Computed values

With r2SCAN+rVV10, we obtain for a short-circuited Mo(110)/Hf0.5Zr0.5O2(001)/Mo(110) capacitor with a monoclinic (P21/c) film (8 cation planes thick, ordered alloy, clamped to the polar phase's lattice, twofold axis a along the polar phase's long axis, bcc Mo strained to fit the film, abrupt single-domain model) (remark: the same calculation in HSE06 missed its lab check) an n-type Schottky barrier height Φ_Bn (mean of the two interfaces) of 1.06 eV and a (Φ_p,top + Φ_p,bottom)/2 of 3.28 eV. Calculations on the reaction La* + 3 F* + 2 H2(g) → La vacancy + LaH2F(g) + 2 HF(g) at a top La atom (originally bonded to 9 F) on LaF3 (0001) surface (1.33 nm² cell) with r2SCAN+rVV10 (remark: this method missed its lab check on which materials etch) yield an overall reaction energy, normalized per atom removed of 11.37 eV.